Simulation summary

Crystal  Space group  System  Functional  Remark  Result
B1 ScN  -  Hf incorporated on the Sc sublattice (Hf(Sc)), 6.25% Hf doping  LAK  -  N(E) within ~0.4 eV of E_F 0.075 states/eV per atom
LaPdRh3Hg  R3m  -  LDA (VWN)  -  N(E) within ~0.4 eV of E_F 1.206 states/eV per atom
Ir5ZnAl4  P4/mmm  -  r²SCAN+SOC  -  N(E) within ~0.4 eV of E_F 0.142 states/eV per atom
Ga6Zn3Au5Ag  C2/m  widely separated impurity pair  HSE12  -  N(E) within ~0.4 eV of E_F 0.299 states/eV per atom
Ni2SnS3  P-3m1  -  r2SCAN meta-GGA  -  N(E) within ~0.4 eV of E_F 0.325 states/eV per atom; spin polarization ratio near the Fermi energy 10.25 %
Sn5Ni5Zr4Sc  R3m  neutral Zr-on-Sn antisite defect (Zr(Sn)) (site 3 of 5), 45-atom supercell  HSE06 hybrid DFT  doubtful: the average over energy may be far from the value at the Fermi level itself, and can even change the other way  N(E) within ~0.4 eV of E_F 0.276 states/eV per atom
BiIn7Au4  P-43m  Zn incorporated on the In sublattice (Zn(In)) (site 1 of 3), 1 out of 14  vdW-DF2  -  N(E) within ~0.4 eV of E_F 0.333 states/eV per atom
Hf3ZrC2Sn2  P3m1  -  optPBE-vdW  -  N(E) within ~0.4 eV of E_F 0.370 states/eV per atom
Zr2Cu2GeSiP2  P-4m2  neutral Ge-on-Si antisite, 32-atom cell  DFT-LDA  -  N(E) within ~0.4 eV of E_F 0.172 states/eV per atom
Y2SiS  I4_1/amd  neutral Y vacancy defect (v(Y)), 32-atom supercell  HSE06 hybrid DFT  -  N(E) within ~0.4 eV of E_F 0.306 states/eV per atom
Pt4S3Se3Te2  P1  Ga incorporated on the Pt sublattice (Ga(Pt)) (next to 5 S and 1 Se), 1 out of 8  mBEEF  -  N(E) within ~0.4 eV of E_F 0.231 states/eV per atom
RuIr2NiAl4  P4mm  Ag substituting for Ir (14-fold site), 1 in 8  AM05  -  N(E) within ~0.4 eV of E_F 0.323 states/eV per atom
BiCuAuIn  P3m1  neutral Cu vacancy defect (v(Cu)), 36-atom supercell  DFT (PBEsol)  -  N(E) within ~0.4 eV of E_F 0.385 states/eV per atom
Cu4AuCa  F-43m  neutral Ca-on-Au antisite defect (Ca(Au)), 24-atom supercell  r2SCAN meta-GGA  -  N(E) within ~0.4 eV of E_F 0.411 states/eV per atom
Ga3Al5N7As  Cm  Zn substituting for Ga (site 1 of 3), 1 in 6  HSE06 hybrid DFT  doubtful: the cell isn't fully relaxed  N(E) within ~0.4 eV of E_F 0.015 states/eV per atom
NiPdCo2Te6  R3  neutral Pd-on-Co antisite defect (Pd(Co)) (next to 1 Pd and 6 Te), 30-atom supercell  HSE06 hybrid DFT  -  N(E) within ~0.4 eV of E_F 0.447 states/eV per atom